{"formula": "Ni5Si2", "sg": "C2/c", "xc": "MACE-MPA-0 (machine-learned potential)", "bulk modulus B [GPa]": 188}
{"formula": "AgFeSnSe4", "sg": "Imma", "xc": "DFT (PBEsol)", "magnetic moment per atom [Bohr magnetons per atom]": 0.14}
{"formula": "SrNiBr6", "sg": "R-3", "xc": "r2SCAN meta-GGA", "formation enthalpy [eV atom⁻¹]": -1.12}
{"formula": "BeMg3S2Te2", "sg": "R3m", "xc": "DFT (PBEsol)", "computed smallest valence-to-conduction band gap at the same k-point [eV]": 1.413}